DFT results

Q: What does HISS give for Sr2MgPd3Ge4 in C222?
A: The N(E) within ~0.4 eV of E_F is 0.367 states/eV per atom.

Q: What does sX-LDA give for a rhombohedral ordered MgSe0.5Te0.5(11-20) slab in R-3m (thickness t = 10.0 Å)?
A: The valence band maximum below the vacuum level is 5.2 eV.

Task: estimate the GGA-PBEsol result for monoclinic ordered GeS0.5Se0.25Te0.25 in P21/m.
Answer: formation enthalpy -0.2 eV per atom

Q: What does r²SCAN+D3(BJ) give for a 2D sheet of monoclinic ZrSnS4 in Cm (2 layers thick)?
A: The valence band maximum below the vacuum level is 6.9 eV.

Task: estimate the r²SCAN result for a (100) thin film of Hf2Si (dihafnium silicide) (≈10-Å-thick layer).
Answer: N(E) within ~0.2 eV of E_F 0.641 states/eV per atom

Q: What does r²SCAN+rVV10 give for Pb replacing Na in tetragonal NaLiS in P4/nmm (12.5% Pb-doped)?
A: The calculated largest E_g near the Fermi energy is 1.710 eV and the calculated electronic gap between occupied and empty levels is 0.609 eV.

Task: estimate the r²SCAN result for a neutral As-on-B antisite in tetragonal B2AsP in P-4m2 (periodic cell with 32 atoms).
Answer: average outward displacement of the defect's nearest neighbors 0.323 Å and maximum host-atom displacement 0.371 Å

Q: What does RS-DDH give for rhombohedral Ba4N2FBr in R-3m?
A: The calculated largest E_g near the Fermi energy is 2.355 eV and the calculated electronic gap between occupied and empty levels is 2.355 eV.

Task: estimate the GGA-PBEsol result for tetragonal Pt6ZnSb in P4/mmm.
Answer: N(E) within ~0.4 eV of E_F 0.489 states/eV per atom

Task: estimate the r²SCAN+D3(BJ) result for Al replacing Sn in monoclinic HfSnPt2S8 in Cm (on 1 of 4 sublattice sites).
Answer: cell parameter a 23.03 Å, b-axis length 3.580 Å, lattice constant c 6.077 Å, ⟨d⟩ from the doped site to its 6 NNs 2.414 Å and volume change per atom -2.320 %

Q: What does GGA-PBEsol give for In substituting for Mg in Mg2YPd5 in I4/mmm (1 in 8)?
A: The N(E) within ~0.4 eV of E_F is 0.341 states/eV per atom.

Task: estimate the vdW-DF3-opt1 result for an orthorhombic Zn2GaNO2(100) slab in Cmc21 (thickness t = 9.6 Å) (remark: doubtful: it includes the strain energy of another functional's geometry).
Answer: surface energy γ 1.0 J m⁻²

Task: estimate the optB86b-vdW result for orthorhombic SrMn2Ge2 in Fmmm.
Answer: N(E) within ~0.4 eV of E_F 0.819 states/eV per atom and spin polarisation of the electronic states near the Fermi level -16.56 %

Task: estimate the r²SCAN result for As replacing S (site 2 of 3) in wurtz-stannite MgCu2SiS4 (on 1 of 16 sublattice sites).
Answer: cell parameter a 7.528 Å, b-axis length 6.439 Å, lattice constant c 6.220 Å, ⟨d⟩ from the doped site to its 4 NNs 2.374 Å and volume change per atom 1.139 %

Q: What does PET-OMat-S (machine-learned potential) give for trigonal Sr2PtIn6 in P-3m1 (remark: without LO-TO splitting)?
A: The ω_max(Γ) is 154 cm^-1.

Task: estimate the r²SCAN+D3(BJ)-ATM result for cubic ZrCd3 in Pm-3m.
Answer: N(E) within ~0.4 eV of E_F 0.717 states/eV per atom